Computed values

1. clean iridium (111) surface, aniline adsorbed, supercell area of 1.02 nm²: r2SCAN+rVV10 minimum interatomic distance between C of the adsorbed molecule and Ir of the substrate surface 2.15 Å, minimum interatomic distance between N of the adsorbed molecule and Ir of the substrate surface 2.20 Å, greatest lengthening of any carbon–carbon bond in the molecule upon adsorption 7 %, net Bader charge on the adsorbed molecule -0.09 e